DFT results

[optPBE-vdW] BaNi2Ga5 (space group Immm, no. 71): density of states within about 0.2 eV of the Fermi level = 0.356 states/eV per atom
[BEEF-vdW] Cu3Co5 (space group Pmm2): density of states within about 0.2 eV of the Fermi level = 0.895 states/eV per atom, spin polarisation near the Fermi level = -64.31 %, largest spin moment on one atom = 1.635 μB
[vdW-DF-cx] Ni2Cu3Au3 (space group P2/m, no. 10), using the Pt2Cu3Au3 cell parameters: density of states within about 0.2 eV of the Fermi level = 0.685 states/eV per atom, spin polarisation near the Fermi level = -29.80 %, largest spin moment on one atom = 0.316 μB
[GAM] ZnPd2In (space group Fm-3m, no. 225): density of states within about 0.2 eV of the Fermi level = 0.381 states/eV per atom, mean Fermi velocity = 9.491 10⁵ m/s, shear modulus (Hill average) = 39.23 GPa, Young's modulus (Hill average) = 105.0 GPa, elastic constant C11 = 126.6 GPa, elastic constant C12 = 99.53 GPa
[WC] NbTi2Si2C5 (space group P3m1, no. 156): density of states within about 0.2 eV of the Fermi level = 0.373 states/eV per atom
[WC] V2CrSi6 (space group C222), +1% biaxial strain in the (100) plane: density of states within about 0.2 eV of the Fermi level = 0.592 states/eV per atom
[MS2] MoNi5Al4 (space group P4/mmm, no. 123): density of states within about 0.2 eV of the Fermi level = 0.599 states/eV per atom
[DFT-HSE06] Ta2NbSiC4 (space group P3m1, no. 156): density of states within about 0.2 eV of the Fermi level = 0.370 states/eV per atom
[SCAN] AsTe (space group Fm-3m, no. 225), shear strain of +3.6% between the [001] and [110] directions: density of states within about 0.2 eV of the Fermi level = 0.484 states/eV per atom, mean Fermi velocity = 16.16 10⁵ m/s
[BEEF-vdW] epsilon1-copper germanide, under biaxial strain of +2% in the (001) plane: density of states within about 0.2 eV of the Fermi level = 0.260 states/eV per atom
[DFT-PBEsol] Pt4NiCd (space group P4/mmm, no. 123): density of states within about 0.2 eV of the Fermi level = 0.925 states/eV per atom, shear modulus (Hill average) = 78.57 GPa, Young's modulus (Hill average) = 211.8 GPa, elastic constant C11 = 357.1 GPa, elastic constant C12 = 146.1 GPa, elastic constant C13 = 195.7 GPa
[BLYP] Cs4PtO4 (space group C2/m, no. 12), under biaxial strain of +1.5% in the (001) plane: density of states within about 0.2 eV of the Fermi level = 1.373 states/eV per atom